- wurtzite-structure AlN with 4.17% of its cation sites occupied by Yb, fully relaxed, single Al46Yb2N48 SQS, single domain: DFT-HSE06 (remark: not checked against measurements) stiffness matrix element C11 384 GPa, stiffness matrix element C12 140 GPa, stiffness matrix element C13 114 GPa, stiffness matrix element C33 353 GPa, stiffness matrix element C44 116 GPa
- wurtzite GaN with 16.7% Zn and 16.7% Ti on the cation sublattice, (0001) film, equibiaxial strain -2%, one SQS realization (Ga32Zn8Ti8N48), single polarization domain: DFT (LDA) (remark: not checked against measurements) stiffness matrix element C11 339 GPa, stiffness matrix element C12 166 GPa, stiffness matrix element C13 130 GPa, stiffness matrix element C33 372 GPa, stiffness matrix element C44 72 GPa
- polar orthorhombic (Pca21) HfO2 with Sr on 3.12% of the cation sites and compensating vacancies on 1.56% of the O sites, (111) film at -1% biaxial strain, one quasi-random Hf31SrO63 cell, single domain, axis 1 the long one and 3 along the polarization as counted from fluorite: DFT-r2SCAN (remark: not checked against measurements) stiffness matrix element C11 397 GPa, stiffness matrix element C22 396 GPa, stiffness matrix element C33 393 GPa, stiffness matrix element C23 131 GPa, stiffness matrix element C13 121 GPa, stiffness matrix element C12 154 GPa
- Pca2₁ HfO2 with 6.25% In on cation sites, compensated by vacancies on 1.56% of O sites, ε_biax = 0%, (111) film, one Hf30In2O63 SQS, monodomain, axes: 1 long, 3 along P (P = 0 in fluorite): DFT (LDA) (remark: not checked against measurements) stiffness matrix element C11 407 GPa, stiffness matrix element C22 403 GPa, stiffness matrix element C33 401 GPa, stiffness matrix element C23 141 GPa, stiffness matrix element C13 134 GPa, stiffness matrix element C12 167 GPa
- Pca2₁ ZrO2 with 12.5% Sc on cation sites and 6.25% F on anion sites, cell and ions relaxed to zero stress, single Zr28Sc4O60F4 SQS cell, single-domain state, 1 along the long axis, 3 along P measured from the fluorite phase: DFT-PBEsol (remark: not checked against measurements) stiffness matrix element C11 351 GPa, stiffness matrix element C22 358 GPa, stiffness matrix element C33 356 GPa, stiffness matrix element C23 122 GPa, stiffness matrix element C13 104 GPa, stiffness matrix element C12 137 GPa
- Pca2₁ Hf0.5Zr0.5O2 with 6.25% Sc on cation sites, compensated by vacancies on 1.56% of O sites, ε_biax = +1%, (001) film, one Hf15Zr15Sc2O63 SQS, monodomain, axes: 1 long, 3 along P (P = 0 in fluorite): DFT (LDA) (remark: not checked against measurements) stiffness matrix element C11 365 GPa, stiffness matrix element C22 386 GPa, stiffness matrix element C33 371 GPa, stiffness matrix element C23 127 GPa, stiffness matrix element C13 118 GPa, stiffness matrix element C12 140 GPa
- Pca2₁ ZrO2 with 3.12% Ba on cation sites, compensated by vacancies on 1.56% of O sites, ε_biax = +3%, (111) film, one Zr31BaO63 SQS, monodomain, axes: 1 long, 3 along P (P = 0 in fluorite): DFT-r2SCAN (remark: not checked against measurements) stiffness matrix element C11 139 GPa, stiffness matrix element C22 306 GPa, stiffness matrix element C33 312 GPa, stiffness matrix element C23 78 GPa, stiffness matrix element C13 9 GPa, stiffness matrix element C12 31 GPa
- polar orthorhombic (Pca21) Hf0.5Zr0.5O2 with La on 6.25% of the cation sites and compensating vacancies on 1.56% of the O sites, (001) film at 0% biaxial strain, one quasi-random Hf15Zr15La2O63 cell, single domain, axis 1 the long one and 3 along the polarization as counted from fluorite: DFT (LDA) (remark: not checked against measurements) stiffness matrix element C11 379 GPa, stiffness matrix element C22 370 GPa, stiffness matrix element C33 364 GPa, stiffness matrix element C23 130 GPa, stiffness matrix element C13 127 GPa, stiffness matrix element C12 155 GPa
- Pca2₁ ZrO2 with 6.25% Sr on cation sites, compensated by vacancies on 3.12% of O sites, ε_biax = -2%, (111) film, one Zr30Sr2O62 SQS, monodomain, axes: 1 long, 3 along P (P = 0 in fluorite): r2SCAN+rVV10 (remark: not checked against measurements) stiffness matrix element C11 366 GPa, stiffness matrix element C22 354 GPa, stiffness matrix element C33 355 GPa, stiffness matrix element C23 123 GPa, stiffness matrix element C13 129 GPa, stiffness matrix element C12 158 GPa
- Pca2₁ HfO2 with 6.25% Y on cation sites and 3.12% F on anion sites, cell and ions relaxed to zero stress, single Hf30Y2O62F2 SQS cell, single-domain state, 1 along the long axis, 3 along P measured from the fluorite phase: DFT-r2SCAN (remark: not checked against measurements) stiffness matrix element C11 370 GPa, stiffness matrix element C22 402 GPa, stiffness matrix element C33 397 GPa, stiffness matrix element C23 131 GPa, stiffness matrix element C13 107 GPa, stiffness matrix element C12 142 GPa
- wurtzite AlN with 8.33% Mg and 8.33% Hf on the cation sublattice, (0001) film, equibiaxial strain -1%, one SQS realization (Al40Mg4Hf4N48), single polarization domain: r2SCAN+rVV10 (remark: not checked against measurements) stiffness matrix element C11 373 GPa, stiffness matrix element C12 154 GPa, stiffness matrix element C13 118 GPa, stiffness matrix element C33 332 GPa, stiffness matrix element C44 105 GPa